MACE-MPA-0 (machine-learned potential) run on pyrite FeS2 (Pa-3), Ir substituting for Fe, 1 in 8 finished: energy of substitution = 0.5 eV
PET-OMat-S (machine-learned potential) run on HfAu2 (I4/mmm), Nb substituting for Hf, 1 in 9 finished: energy of substitution = 1.6 eV
WC run on La2O2Se (P-3m1), As substituting for Se, 1 in 6 (remark: doubtful: it includes the strain energy of another functional's geometry) finished: energy of substitution = 3.0 eV
PBE+D3(BJ) run on ordered Bi2Se0.5S0.5 (P-3m1, #164), Te_{S}, substituted fraction x = 1/6 finished: energy of substitution = 0.5 eV
r2SCAN+D3(BJ)-ATM+SOC run on NbS4Sb (P-6m2, #187), P_{S} (next to 3 Sb), substituted fraction x = 1/16 (remark: doubtful: it includes the strain energy of another functional's geometry) finished: energy of substitution = 0.8 eV
rSCAN run on Ga2H2Sr (P-3m1, #164), Ba_{Sr}, substituted fraction x = 1/8 (remark: doubtful: it includes the strain energy of another functional's geometry) finished: energy of substitution = -0.1 eV
MACE-MPA-0 (machine-learned potential) run on CHf3N2 (P-3m1, #164), O_{C}, substituted fraction x = 1/4 finished: energy of substitution = -3.2 eV
DFT (LDA) run on MoS2Se2Ti (P-6m2, #187), In_{Ti}, substituted fraction x = 1/4 (remark: doubtful: it includes the strain energy of another functional's geometry) finished: energy of substitution = 4.0 eV
DFT-r2SCAN run on sodium cuprate(III) (NaCuO2) (C2/m, #12), Mg_{Na}, substituted fraction x = 1/12 finished: energy of substitution = -2.0 eV
DFT (LDA) run on GaAl3PAs3 (R3m), Si substituting for Ga, 1 in 4 (remark: doubtful: it includes the strain energy of another functional's geometry) finished: energy of substitution = 1.3 eV
revPBE run on Ga3Sn (Cm), Cd substituting for Ga (site 1 of 3), 1 in 24 (remark: doubtful: it includes the strain energy of another functional's geometry) finished: energy of substitution = 0.1 eV
DFT-PBEsol run on tetragonal scheelite BVO (I41/a, #88), Pb_{Bi}, substituted fraction x = 1/4 finished: energy of substitution = 1.4 eV
SevenNet-l3i5 (machine-learned potential) run on silicon dioxide (SiO2) (P6322, #182), S_{O} (site 2 of 2), substituted fraction x = 1/24 finished: energy of substitution = 4.3 eV
PW91 run on S2ScSi2V (P4mm, #99), Ti_{V}, substituted fraction x = 1/4 (remark: doubtful: it includes the strain energy of another functional's geometry) finished: energy of substitution = -1.4 eV
PET-OMAD-S (machine-learned potential) run on GeSi5 (C2/m), P substituting for Si (site 2 of 5), 1 in 30 finished: energy of substitution = 0.1 eV
DFT-PBEsol run on AsGa2InSb2 (P3m1, #156), Sn_{Ga} (next to 3 As and 1 Sb), substituted fraction x = 1/8 finished: energy of substitution = 0.5 eV
DFT (LDA) run on ordered Ge0.3Si0.7 (Cm, #8), Bi_{Ge} (site 1 of 3), substituted fraction x = 1/9 (remark: doubtful: it includes the strain energy of another functional's geometry) finished: energy of substitution = 1.5 eV
DFT (LDA) run on MgS3TeZn3 (P3m1, #156), I_{Te}, substituted fraction x = 1/4 (remark: doubtful: it includes the strain energy of another functional's geometry) finished: energy of substitution = 0.5 eV
rev-vdW-DF2 run on Pt2S2SeTe (P3m1, #156), Cl_{Se}, substituted fraction x = 1/4 finished: energy of substitution = 0.5 eV
DFT-PBEsol run on Cd4Zn2SSe5 (P3m1), Au substituting for Zn (site 2 of 2), 1 in 6 finished: energy of substitution = 2.1 eV
DFT-PBEsol run on cobalt rhodite (CoRh2O4) (I41/amd, #141), Sb_{Co}, substituted fraction x = 1/4 finished: energy of substitution = 0.9 eV
PET-OMat-S (machine-learned potential) run on GeSi5W3 (Fmm2, #42), Zr_{W} (next to 1 Ge and 9 Si), substituted fraction x = 1/9 finished: energy of substitution = 0.0 eV
DFT-PBEsol run on Hg2Te3Zn (C2, #5), Cd_{Hg}, substituted fraction x = 1/8 (remark: doubtful: it includes the strain energy of another functional's geometry) finished: energy of substitution = -0.4 eV
rSCAN run on As3Be2PSi2 (Pm, #6), Sb_{Si} (next to 2 As and 2 P), substituted fraction x = 1/8 (remark: doubtful: it includes the strain energy of another functional's geometry) finished: energy of substitution = 1.4 eV